{"formula": "regular C-C bond plus Cl near the SiO₂-on-4H-SiC interface, polar faces, model 4", "case": "d = 1.1 Å into 4H-SiC, interface 1: SiO₂/Si-face 4H-SiC(0001)", "xc": "HISS", "remark": "one site in one model; shallow levels aren't counted; the passivant doesn't stay bonded at the defect; the defect moves or rebonds away from this site; its depth differs with its charge", "stable charge with the Fermi level at the VBM of 4H-SiC [e]": 1, "stable charge with the Fermi level at the CBM of 4H-SiC [e]": -1}